DFT results

When Ca3SnSe4 (space group P4/mmm) is calculated with r2SCAN+rVV10, the calculated density is 4.40 g/cm3, the energy above the lowest-energy combination of other phases is 21 meV per atom and the cohesion energy is 4.46 eV per atom.
We ran DFT (r2SCAN) on tetragonal MgMn2O4 and found that its calculated density is 4.33 g/cm3, its energy above the lowest-energy combination of other phases is -4 meV per atom and its cohesion energy is 5.15 eV per atom.
We ran r2SCAN+U on CaFe2Si4O12 (space group C2) and found that its calculated density is 3.51 g/cm3 and its energy above the lowest-energy combination of other phases is 21 meV per atom.
We ran DFT (r2SCAN) on Hf2Ni (space group I4/mcm) and found that its calculated density is 12.98 g/cm3, its energy above the lowest-energy combination of other phases is 13 meV per atom, its cohesion energy is 6.11 eV per atom and its electronic DOS g(E_F) is 0.65 per eV per atom.